Calculated properties

DFT (r2SCAN) predicts that the calcium rhodium chloride CaRhCl₆ (space group R3̄, no. 148) has a lattice parameter along the a axis of 6.234 angstrom, a unit-cell edge length c of 17.00 angstrom, a density of 3.097 g/cm³, a ⟨d_NN⟩ of 2.380 angstrom, a minimum distance from Rh to its nearest neighbors of 2.324 angstrom and a d_max from Rh to its first coordination shell of 2.324 angstrom.